{"compound": "AgNiPd₃Sn intermetallic", "space_group": "R3m", "method": "PET-OMat-S (machine-learned potential)", "remark": "doubtful: the cell and its end members may not have kept one structure", "formation energy referenced to the F4̄3m phases of AgNi₄Sn and AgPd₄Sn [meV/atom]": -19.72}